DFT results

Compound	Space group	Theory	Result
tetragonal MgLaPd$_2$	P4/mmm	WC	formation energy -0.68 eV/atom
tetragonal In$_2$Al$_2$PSb$_3$	P$\bar{4}$m2	HSE06	m$_e$* 0.09 m_0